Simulation summary

DFT (r2SCAN) run on Cd2InSbO2 in #139, under 5 GPa pressure finished: calculated band gap = 0.0 eV
DFT (LDA) run on Mg14AlSb in #187, (10-10) in-plane biaxial strain of -3.6% finished: calculated band gap = 0.0 eV